According to LC-ωPBE, Zr2N2Se [P-3m1] has a theoretical smallest direct gap of 7.355 eV. According to LDA, rhombohedral KTlPb<sub>2</sub>Cl<sub>6</sub> [R3] (+3% (10-10) biaxial strain) has a theoretical smallest direct gap of 2.825 eV.